DFT results

clean (001) surface of silicon with 2×1 periodicity, reaction PH2C(CH3)3(g) → PHC(CH3)3* + H* (dissociative adsorption) at the two atoms of one dimer (bare Si and bare Si), periodic surface cell, 2.36 nm²
functional: r²SCAN+rVV10
length of the new P-Si bond in the product: 2.26 Å
length of the new H-Si bond in the product: 1.49 Å